compound & space group & theory & result \\
\hline
Ba$_2$ZnBi$_2$ & Ibam & r2SCAN+rVV10 & hole eff. mass (b direction) 0.35 m₀; effective hole mass parallel to a 0.52 m₀; m*$_h$,∥c 0.72 m₀ \\
Gd3MoO7 & Pnma & r2SCAN+U & effective hole mass parallel to a 1.2 m₀; hole eff. mass (b direction) 13 m₀; m*$_h$,∥c 30 m₀ \\
Sr$_2$MgP$_2$ & Ibam & r2SCAN+rVV10 & m*$_h$,∥c 0.39 m₀; hole eff. mass (b direction) 0.44 m₀; effective hole mass parallel to a 3.3 m₀ \\
AgCoF$_4$ & P2$_1$/c & r2SCAN+U & hole effective mass at 8 degrees from the direction perpendicular to the bc plane 1.6 m₀; hole eff. mass (b direction) 2.5 m₀; hole effective mass m$_h$* at 8° from [001] 5.7 m₀ \\
Na$_3$ScU$_2$N$_6$ & C2/m & DFT (r2SCAN) & hole eff. mass (b direction) 1.1 m₀; hole effective mass at 5° from the a axis 1.3 m₀; hole effective mass m$_h$* at 5° from the (001) normal 2.7 m₀ \\
Y$_7$RhBr$_{12}$ & R$\bar{3}$ & r2SCAN+rVV10 & hole effective mass in the ab plane 1.6 m₀; m*$_h$,∥c 2.9 m₀ \\
CoTa$_2$F$_{12}$ & P$\bar{1}$ & r2SCAN+U+rVV10 & hole mass along an axis tilted 9° from [1$\bar{1}$0] 8.8 m₀ \\
KNpO$_4$ & P2$_1$/c & DFT (r2SCAN) & hole eff. mass (b direction) 1.4 m₀; m*$_h$,∥c 2.1 m₀; m$_h$* (⊥ bc plane) 14 m₀ \\
Bi$_2$Fe$_2$Ga$_2$O$_9$ & Pbam & r2SCAN+U & m*$_h$,∥c 0.68 m₀ \\
Ba$_2$CdS$_2$F$_2$ & P$\bar{4}$m2 & DFT (r2SCAN) & hole effective mass in the ab plane 1.1 m₀ \\
AgZnPO$_4$ & P2$_1$ & DFT (r2SCAN) & hole eff. mass (b direction) 6.7 m₀; hole mass along an axis tilted 23° from [10$\bar{1}$] 14 m₀ \\
CoPO$_4$ & Pca2$_1$ & r2SCAN+U & effective hole mass parallel to a 19 m₀; m*$_h$,∥c 19 m₀; hole eff. mass (b direction) 24 m₀ \\
NaAgCdF$_4$ & Imma & DFT (r2SCAN) & effective hole mass parallel to a 10 m₀; hole eff. mass (b direction) 16 m₀; m*$_h$,∥c 18 m₀ \\
Zr$_2$OsPdSb$_2$ & I$\bar{4}$2d & DFT (r2SCAN) & hole effective mass in the ab plane 1.0 m₀; m*$_h$,∥c 3.6 m₀ \\
BaMn$_2$FeSi$_2$O$_9$ & C2 & r2SCAN+U & m*$_h$,∥c 14 m₀; hole eff. mass (b direction) 25 m₀ \\
Cs$_3$LaY$_2$Se$_6$ & C2/m & r2SCAN+rVV10 & effective hole mass parallel to a 0.68 m₀; hole eff. mass (b direction) 0.69 m₀; effective hole mass along the ab-plane normal 4.1 m₀ \\
LiLaCl$_4$ & I4$_1$/a & r2SCAN+rVV10 & hole effective mass in the ab plane 7.9 m₀; m*$_h$,∥c 2.5 m₀ \\
Li$_2$MnCl$_4$ & Imma & r2SCAN+U & effective hole mass parallel to a 8.0 m₀; hole eff. mass (b direction) 18 m₀; m*$_h$,∥c 29 m₀ \\
CaCl$_2$F$_2$ & C2/m & r2SCAN+rVV10 & hole eff. mass (b direction) 0.97 m₀ \\
RbPaTiO$_5$ & C2/c & DFT (r2SCAN) & hole effective mass m$_h$* at 6° from [001] 1.2 m₀; hole eff. mass (b direction) 3.1 m₀; hole effective mass at 6 degrees from the direction perpendicular to the bc plane 13 m₀ \\
TlCr$_2$PaO$_8$ & C2/m & DFT (r2SCAN) & hole eff. mass (b direction) 1.5 m₀; hole effective mass at 3° from the a axis 3.2 m₀; hole effective mass m$_h$* at 3° from the (001) normal 27 m₀ \\
C$_4$H$_4$N$_2$ & P2$_1$/c & r2SCAN+rVV10 & m*$_h$,∥c 0.78 m₀; m$_h$* (⊥ bc plane) 1.9 m₀; hole eff. mass (b direction) 5.8 m₀ \\
NaCu$_2$AuCl$_8$ & P2/m & r2SCAN+rVV10 & hole effective mass at 24° from the a axis 8.5 m₀; hole eff. mass (b direction) 9.2 m₀; hole mass along an axis tilted 16° from [101] 22 m₀ \\
Ra$_2$OCl$_2$ & Ibam & r2SCAN+rVV10 & effective hole mass parallel to a 2.4 m₀; m*$_h$,∥c 14 m₀ \\
CdZnNi$_2$F$_8$ & Cmmm & r2SCAN+U & hole eff. mass (b direction) 3.0 m₀; effective hole mass parallel to a 3.4 m₀; m*$_h$,∥c 4.3 m₀ \\
C12H16N6O6 & P21/c & r2SCAN+rVV10 & hole effective mass m$_h$* at 9° from [001] 2.3 m₀; hole effective mass at 9 degrees from the direction perpendicular to the bc plane 10 m₀ \\
Rb2CuVS4 & Fddd & r2SCAN+rVV10 & effective hole mass parallel to a 0.92 m₀; hole eff. mass (b direction) 4.5 m₀; m*$_h$,∥c 40 m₀ \\
C$_{16}$H$_{15}$FN$_4$O & P$\bar{1}$ & r2SCAN+rVV10 & effective mass of holes in the [01$\bar{1}$] direction 1.1 m₀; hole effective mass at 2° from the a axis 15 m₀ \\
BiMgSe$_2$I & C2/m & r2SCAN+rVV10 & effective mass of holes in the [101] direction 0.54 m₀; hole eff. mass (b direction) 0.85 m₀; hole mass along an axis tilted 17° from [10$\bar{1}$] 5.6 m₀ \\
Rb$_4$CuCo$_2$O$_7$ & P$\bar{1}$ & r2SCAN+U & hole mass along an axis tilted 2° from [011] 3.9 m₀ \\
Sr2MgZn2Sn2(PO4)4 & P1 & DFT (r2SCAN) & hole mass along an axis tilted 13° from [1$\bar{1}$0] 0.79 m₀; hole effective mass at 19° from the a axis 6.5 m₀ \\
Ca$_2$MnF$_6$ & P4$_2$/mnm & r2SCAN+U & hole effective mass in the ab plane 4.8 m₀ \\